Computed values

Cu growth on Cu(111) by thermal ALD from Cu(cyclopentadienyl)(P(CH3)3) and then H2O2, doses: 10 Pa for 2 s then 100 Pa for 10 s, with 5 s purges by a mean-field microkinetic model on optB88-vdW//rev-vdW-DF2 (worse than guessing on published processes) (remark: this model missed its lab check; the precursor already loosens a ligand as it lands; the model has no sink for the precursor's carbon, so any that stays limits growth; no sign that the precursor is stable; saturation is unsure, as dense layers rebuild the surface) -> ALD process window, max. temperature (50–400 °C scanned) 400 °C
interstitial O near the interface of amorphous HfO2 on amorphous Al2O3, 3.2 Å into the amorphous HfO2 from interface 2, bonded to 1 Al + 1 Hf + 1 O at charge +2, bonded to 1 Al + 2 Hf at charge -2 by HSE (remark: one site in one model; a metastable level; this method missed its lab check; includes rebonding) -> ΔQ (0/-1) 22.7 amu^½ Å
wet chemical oxidation of the Si-Si bond in silicon (cluster model SiH2(OH)-SiF3) by aqueous HO2⁻, stepwise oxidation mechanism, 3 additional explicit waters, etchant concentration 1 mol/L by DLPNO-CCSD(T)/CBS//B3LYP-D4 plus ωB97M-V/SMD solvation (remark: this method missed its lab check; counts from a minimum that may not be reached) -> ΔG‡(25 °C, largest rise from reactants or any earlier minimum, incl. off-path) 67.4 kJ/mol, per-bond log10 TST rate (rate in s⁻¹) for 1 M etchant at T = 25 °C 1.0
decomposition of surface-bound Ir(CH2CHCH2)3 to surface-bound Ir(CH2CHCH2)2(CH2CHCH) and H on Ir(111) with 5.6 coadsorbed NH per nm², slab cell with a surface area of 1.61 nm² by harmonic transition-state theory on r2SCAN+rVV10//rev-vdW-DF2 (remark: the same calculation in rev-vdW-DF2 missed its lab check on clean surfaces' barriers; the layer has a lower arrangement that the search missed; the search may have missed a lower arrangement of the layer; may be too fast, as any rise to the separated fragments isn't counted) -> log10 k_f(200 °C) in s⁻¹ 7.0, log10 k_f(300 °C) in s⁻¹ 8.0, log10 k_f(400 °C) in s⁻¹ 8.7, log10 of the reactive sticking probability at 300 °C, assuming no blocking by the layer -1.8
AlCl3 adsorbed on Al-terminated Al3Ti(110) precovered with 17.9 Ti per nm², slab cell with a surface area of 1.4 nm² by optB88-vdW//rev-vdW-DF2 (remark: the same calculation in rev-vdW-DF2 missed its lab check on clean surfaces; the surface itself rearranges; the program warned about an electronic state; an adsorbed state may be short-lived; it may split as it lands) -> adsorption energy, with more negative values meaning stronger binding -3.44 eV, change in adsorption energy relative to the clean surface (positive = weaker binding) -1.39 eV
amorphous oxide of Ga and Zn in the atomic ratio 2:1, O atom (bonded to 3 Ga; 2.43 Å from the defect) at an O vacancy holding two H (charge 0; as two H on metals; the missing O was bonded to 2 Ga and 2 Zn; nearest metals Zn at 1.7 Å, Ga at 2.0 Å, Ga at 2.2 Å, Zn at 2.4 Å and Zn at 3.5 Å) by r²SCAN (remark: not checked against measurements; a learned potential made the glass; with the core hole its sign may differ) -> initial-state oxygen 1s core-electron binding energy minus its mean value in the film without defects -0.42 eV, initial-state ΔBE(O 1s) vs. the same atom without the defect 0.28 eV
AlN, B substituting for Al adjacent to C substituting for N, charge +2, Cs symmetry, local vibrational mode: the 2nd highest of 2 by r²SCAN -> harmonic vibrational wavenumber 995 cm⁻¹, ω_harm (defect B: ¹¹B → ¹⁰B) 1023 cm⁻¹
(0001)-oriented β-Si3N4 with surface concentrations of 6.0 × 10¹⁴ NH2/cm² and 6.0 × 10¹⁴ NH/cm², Si atom (in C2H7NSi; bonded to H and N, and to N of the surface) of the adsorbed product of the step N-SiH(NMe2)2* + H → N-SiH(NMe2)* + HNMe2 (earlier: SiH(NMe2)3 binds at N-H and loses NMe2 as HNMe2), at a coverage of 0.67/nm² by HSE06 ΔSCF on r2SCAN+rVV10 geometries (remark: its lab check passed, but had no case like this; the product may have lower forms) -> BE(Si 2p3/2) relative to E_vac of the surface prior to adsorption (single-line experimental calibration) 104.78 eV, Si 2p3/2 BE shift from the substrate signal 0.10 eV